Computed values

r2SCAN, on the structure from r2SCAN+rVV10, of the electrons alone, at long wavelengths run on Al2Se2S (Imm2) finished: refractive index in r2SCAN = 2.254, birefringence in r2SCAN = 0.046
HSE06 run on As2Os3P4 (Pnnm) finished: computed band gap = 1.26 eV
r2SCAN run on SiO2 (Ama2) finished: energy of formation = -3.01 eV per atom [lab value: SiO2 (alpha, P3121): formation enthalpy -910.94 kJ/mol (298 K)]
r2SCAN+rVV10 run on BaMnS3 (P6_3/mmc) finished: volume = 21.9 Å³ per atom
r2SCAN run on Mn2Ta4Zn13 (P4mm) finished: density = 9.79 g/cm³, energy above competing phases = 107 meV/atom, cohesive energy = 3.05 eV/atom, states at Fermi level = 0.33 per eV per atom
r2SCAN run on CoCs3S3 (C2/m) finished: computed least direct gap = 0.83 eV
r2SCAN run on AsBO3 (R3) finished: energy of formation = -1.83 eV per atom
r2SCAN run on Cl6CsTa (C2/c) finished: volume = 30.1 Å³ per atom
r2SCAN run on Co5LuP3 (Pnma) (remark: the magnetic order is undecided) finished: largest atomic moment = 1.41 μB, magnetisation = 0.11 T, size of the spin polarisation at Fermi level = 5 %, lead of parallel spins over the best other order = -3 meV per magnetic atom
r2SCAN run on Rh2Ru3Si5 (P4/mmm) finished: density = 8.58 g/cm³, energy above competing phases = 151 meV/atom, cohesive energy = 5.89 eV/atom, states at Fermi level = 0.43 per eV per atom
constrained RPA (on r2SCAN's bands without spin) run on CuF2O3W (P2_1/m) finished: ratio of the cost of moving an electron between two ions to its orbitals' spread by hopping = 9.02, ratio U/W of the frontier d bands by constrained RPA = 6.78, repulsion U in the frontier d bands by constrained RPA = 3.7 eV
PBE run on Au2InLa (Cmcm) finished: density = 11.11 g/cm³, energy above competing phases = 47 meV/atom, cohesive energy = 3.82 eV/atom, states at Fermi level = 0.65 per eV per atom